Simulation summary

Within r²SCAN, an In atom (bonded to 5 O; 2.53 Å from the defect) at interstitial H (charge +1; as a hydroxyl; nearest metals In at 2.5 Å, In at 2.5 Å, Zn at 2.6 Å, In at 2.7 Å and In at 2.7 Å) in low-density a-InGaZnO₄ (ρ = 4.75 g/cm³) (remark: not checked against measurements; a learned potential made the glass; without the cell's charged background, about 0.2 eV higher per unit of positive charge; with the core hole its sign may differ) is found to have an initial-state In 1s core-level shift (CLS) from the mean In binding energy in the defect-free film of 0.24 eV and a change in the atom's initial-state In 1s binding energy on introducing the defect of 0.35 eV.

Within r²SCAN, an In atom (bonded to 5 O; to 6 O without the defect; 2.52 Å from the defect) at an O vacancy (charge +2; the missing O was bonded to 4 In; nearest metals In at 2.1 Å, In at 2.5 Å, In at 2.6 Å, In at 2.7 Å and Zn at 3.6 Å) in amorphous In-Ga-Zn oxide (In:Ga:Zn = 2:1:1) (remark: not checked against measurements; a learned potential made the glass; without the cell's charged background, about 0.2 eV higher per unit of positive charge; with the core hole its sign may differ) is found to have an initial-state In 1s core-level shift (CLS) from the mean In binding energy in the defect-free film of -0.21 eV and a change in the atom's initial-state In 1s binding energy on introducing the defect of 0.05 eV.

Within r²SCAN, an In atom (bonded to 5 O; to 6 O without the defect; 2.62 Å from the defect) at an O vacancy (charge 0; the missing O was bonded to 2 In and 1 Ga; nearest metals Ga at 1.6 Å, In at 2.0 Å, In at 2.6 Å, In at 2.9 Å and In at 3.7 Å) in amorphous indium gallium oxide with an atomic In:Ga ratio of 3:1 (remark: not checked against measurements; a learned potential made the glass; with the core hole its sign may differ) is found to have an initial-state In 1s core-level shift (CLS) from the mean In binding energy in the defect-free film of 0.04 eV and a change in the atom's initial-state In 1s binding energy on introducing the defect of -0.05 eV.

An In atom (bonded to 6 O; 2.90 Å from the defect) (the higher in shift of 2 such) at interstitial H (charge -1; as a hydroxyl; nearest metals In at 2.9 Å, In at 2.9 Å, In at 2.9 Å, In at 3.0 Å and In at 3.0 Å) in amorphous In₂O₃ (a-In₂O₃) was studied in r²SCAN (remark: not checked against measurements; a learned potential made the glass; it may ionize in a larger cell; metals trap two of the electrons, and in HSE06 such forms are almost never as stable as charge +1; includes a lasting rearrangement of the glass; without the cell's charged background, about 0.2 eV higher per unit of positive charge; with the core hole its sign may differ), where its initial-state In 1s core-level shift (CLS) from the mean In binding energy in the defect-free film equals 0.14 eV and its change in the atom's initial-state In 1s binding energy on introducing the defect equals 0.21 eV.

An In atom (bonded to 5 O; 3.84 Å from the defect) at an O vacancy holding one H (charge +1; as H on metal; the missing O was bonded to 3 In and 1 Zn; nearest metals In at 1.9 Å, Zn at 2.0 Å, In at 2.5 Å, In at 3.1 Å and Zn at 3.5 Å) in amorphous oxide with a metal composition of In:Ga:Zn = 4:2:3 was studied in r²SCAN (remark: not checked against measurements; a learned potential made the glass; without the cell's charged background, about 0.2 eV higher per unit of positive charge; with the core hole its sign may differ), where its initial-state In 1s core-level shift (CLS) from the mean In binding energy in the defect-free film equals 0.35 eV and its change in the atom's initial-state In 1s binding energy on introducing the defect equals 0.11 eV.

An In atom (bonded to 5 O; 3.76 Å from the defect) at an O vacancy (charge 0; the missing O was bonded to 1 In and 3 Zn; nearest metals In at 1.5 Å, Zn at 1.5 Å, Zn at 2.4 Å, Zn at 2.9 Å and In at 3.5 Å) in amorphous oxide with a metal composition of In:Ga:Zn = 5:1:6 was studied in r²SCAN (remark: not checked against measurements; a learned potential made the glass; it may ionize in a larger cell; with the core hole its sign may differ), where its initial-state In 1s core-level shift (CLS) from the mean In binding energy in the defect-free film equals 0.41 eV and its change in the atom's initial-state In 1s binding energy on introducing the defect equals 0.07 eV.

An In atom (bonded to 6 O; to 5 O without the defect; 2.94 Å from the defect) at an O vacancy (charge +2; the missing O was bonded to 4 In; nearest metals In at 2.1 Å, In at 2.3 Å, In at 2.7 Å, In at 2.9 Å and In at 3.2 Å) in amorphous In-Ga-Zn oxide (In:Ga:Zn = 10:1:1) was studied in r²SCAN (remark: not checked against measurements; a learned potential made the glass; without the cell's charged background, about 0.2 eV higher per unit of positive charge; with the core hole its sign may differ), where its initial-state In 1s core-level shift (CLS) from the mean In binding energy in the defect-free film equals 0.01 eV and its change in the atom's initial-state In 1s binding energy on introducing the defect equals 0.03 eV.